Simulation summary

K3Re2OBr10 [I4/mmm], -3% uniaxial strain along [001]; GGA-PBEsol (remark: doubtful: the average over energy may be far from the value at the Fermi level itself, and can even change the other way); N(E) within ~0.4 eV of EF 0.334 states/eV per atom; electron spin polarization in an energy window around EF -41.30 %
PdNiGeSi [Pm], -3% uniaxial strain along [100], other dimensions held; GGA-PBEsol; N(E) within ~0.4 eV of EF 0.279 states/eV per atom; strain energy per atom 10.45 meV atom⁻¹; uniaxial stress σ (positive in tension) -8.177 GPa
ZrHf4Nb3N8 [R3m], pressurized to 10 GPa; DFT-LDA; N(E) within ~0.4 eV of EF 0.307 states/eV per atom
InCuO [Aem2], -1% [100] uniaxial strain; revPBE; N(E) within ~0.4 eV of EF 0.189 states/eV per atom; strain energy per atom 0.031 meV atom⁻¹; uniaxial stress σ (positive in tension) -0.086 GPa
Cr3O [P-31c], +2.4% [0001] uniaxial strain; LAK; N(E) within ~0.4 eV of EF 1.058 states/eV per atom
Nb3AlC2 [P63/mmc]; DFT-LDA; N(E) within ~0.4 eV of EF 0.291 states/eV per atom
IrV2NbO8 [C2/m]; SCAN; N(E) within ~0.4 eV of EF 0.288 states/eV per atom; electron spin polarization in an energy window around EF 93.95 %; largest on-site spin moment 1.153 μB
Ta9Co2S6 [P-62m], under biaxial strain of +1.5% in the (0001) plane; WC; N(E) within ~0.4 eV of EF 0.494 states/eV per atom
RuIr3Si8 [C2/m]; GGA-PBE; N(E) within ~0.4 eV of EF 0.449 states/eV per atom
SnSi11 [C222], (001) in-plane biaxial strain of +1.6%, no out-of-plane cell relaxation; GGA-PBEsol; N(E) within ~0.4 eV of EF 0.371 states/eV per atom; average in-plane stress (tensile positive) 3.843 GPa
VMo2N3 [P-6m2]; r²SCAN; N(E) within ~0.4 eV of EF 0.475 states/eV per atom
HfTi2VO8 [Pmmm], +2% uniaxial deformation along [001], cell otherwise fixed; GGA-PBE (remark: doubtful: the average over energy may be far from the value at the Fermi level itself, and can even change the other way); N(E) within ~0.4 eV of EF 0.251 states/eV per atom
Zr2Ti4NbN7 [R-3m], (0001) in-plane biaxial strain of +1.5%, no out-of-plane cell relaxation; GGA-PBE; N(E) within ~0.4 eV of EF 0.425 states/eV per atom; strain energy per atom 8.451 meV atom⁻¹; average in-plane stress (tensile positive) 8.559 GPa
YScPt2Ga10 [Pmmm]; DFT-LDA; N(E) within ~0.4 eV of EF 0.340 states/eV per atom
WSnS4 [P2/m]; r2SCAN+rVV10; N(E) within ~0.4 eV of EF 0.333 states/eV per atom
VSn3S7Se [P3m1]; GGA-PBEsol; N(E) within ~0.4 eV of EF 0.296 states/eV per atom; electron spin polarization in an energy window around EF 70.38 %; largest on-site spin moment 1.582 μB
fcc titanium; DFT-LDA; N(E) within ~0.4 eV of EF 1.572 states/eV per atom; highest Γ-point phonon frequency of the simulation cell 251.5 cm⁻¹
Hf2TiC3 [P2/m], under biaxial strain of -3.6% in the (001) plane; GGA-PBEsol; N(E) within ~0.4 eV of EF 0.147 states/eV per atom; average in-plane stress (tensile positive) -22.11 GPa
Mg10CdPb [P-62m]; LAK; N(E) within ~0.4 eV of EF 0.354 states/eV per atom
ordered W0.125Mo0.875N [P3m1], under biaxial strain of -0.5% in the (0001) plane; GGA-PBEsol; N(E) within ~0.4 eV of EF 0.403 states/eV per atom; strain energy per atom 1.124 meV atom⁻¹; average in-plane stress (tensile positive) -3.277 GPa
Cu2CdSnO4 [P-31m]; GGA-PBEsol; N(E) within ~0.4 eV of EF 0.171 states/eV per atom; E − E(P-3m1 ordering) -214.1 meV atom⁻¹
NbPtSi2 [P4/mmm]; GGA-PBE; N(E) within ~0.4 eV of EF 0.527 states/eV per atom
ZrTi9Ge6 [Amm2], at 9 GPa; DFT-LDA; N(E) within ~0.4 eV of EF 0.698 states/eV per atom
ZrTi2W3N6 [P3m1]; LAK; N(E) within ~0.4 eV of EF 0.380 states/eV per atom